DFT results

interstitial C atom beneath the Ti(0001) surface, C coverage of 1.9 atoms/nm², most favorable site at most 2.15 Å beneath the surface by rev-vdW-DF2 (remark: magnetic, but relaxed without spin) => height of the carbon atom over the uppermost atoms of the pristine surface -0.95 angstrom, closest carbon–titanium contact distance 2.06 angstrom, C Bader charge -2.09 e